First-principles data

- amorphous InGaZnO4 with a low mass density of 5.53 g cm⁻³, O atom (bonded to 1 In and 2 Ga; 3.27 Å from the defect) at interstitial H (charge -1; as a hydroxyl; nearest metals Zn at 2.3 Å, In at 2.5 Å, In at 2.6 Å, In at 3.0 Å and Ga at 3.5 Å): r²SCAN (remark: not checked against measurements; a learned potential made the glass; metals trap two of the electrons, and in HSE06 such forms are almost never as stable as charge +1; includes a lasting rearrangement of the glass; without the cell's charged background, about 0.2 eV higher per unit of positive charge; with the core hole its sign may differ) O 1s binding energy shift in the initial-state approximation, relative to the O mean in the pristine film -0.12 eV, defect-induced initial-state shift in the O 1s binding energy of the same atom -0.18 eV